formula; case; theory; remark; result
dimer-reconstructed Si(100)-(2×1) surface with each dimer atom capped by one H; "etch step (*Si)2SiF2 + HF(g) + NH3(g) → (*Si)SiF3 + *SiH + NH3(g) (HF breaking the Si-Si back bond, with NH3 as the proton's relay; once the site has reacted with 1 HF), cell area 1.18 nm²"; rev-vdW-DF2//r²SCAN+rVV10; r2SCAN+rVV10 missed its lab check on barriers; "activation barrier (from the adsorbed state) 0.65 eV; transition-state energy (relative to the separated reactants) -0.30 eV; reverse barrier (from the adsorbed products) 1.01 eV"
amorphous SiO₂ with 4.1 OH/nm²; "reaction O-H* + Hf(OiPr)4 → O-Hf(OiPr)3* + iPrOH (Hf(OiPr)4 = tetraisopropoxohafnium) at a full inhibitor layer of bis(dimethylamino)dimethylsilane (bound by SiMe2(NMe2)2 + H* → SiC4H12N* + C2H7N; 2.1 per nm²), less one molecule per cell,, supercell area of 1.45 nm²"; ωB97M-V//r²SCAN+rVV10; "not checked against measurements; an unconfirmed saddle; crowded by its periodic images; one patch of a glass that a learned potential made; the reference layer relaxed to a lower form; the slab has a lower form"; activation barrier (from the adsorbed state) 0.18 eV